DFT results

Compound	System	Theory	⁶⁷Zn quadrupolar coupling constant CQ [MHz]	net spin within the atom's Voronoi cell [electrons]
zinc(II) oxide	technetium incorporated on the zinc sublattice, charge +1, spin 2, about Cs symmetry, nucleus: Zn with 4 O at 1.95 to 2.01 Å, 3.06 Å from the atom with the most spin	r²SCAN on HSE06 geometries	17.0	0.007